First-principles data

## monoclinic OsHBr6 (C2/m), pressure: 8 GPa
PET-OMat-S+D3(BJ) (machine-learned potential) results
V/N: 20.2 Å³ per atom

## monoclinic TaNbRuCu (P2/m)
DFT-PBEsol results
remark: without LO-TO splitting
ω_max(Γ): 244 cm-1

## orthorhombic Sc3RuGaAl2Ge2 (Amm2)
DFT-PBEsol results
V/N: 17.1 Å³ per atom

## monoclinic ordered Ba2ZnAs1.5P0.5 (Cm)
DFT-PBEsol results
computed smallest direct gap: 0.639 eV